OH-terminated amorphous HfO₂ (6.7 OH nm⁻²), surface Hf atom (bonded to 6 O, and to C of the adsorbate; 3.3 Å below the adsorbate-free surface's top heavy atom) beside intact adsorbed CO, coverage 0.84 per nm² by r2SCAN+rVV10 (remark: one small patch, and a learned potential made the glass) → shortest bond length Hf-O 1.98 Å, longest bond length Hf-O 2.24 Å, bond length Hf-C (to the adsorbate) 2.58 Å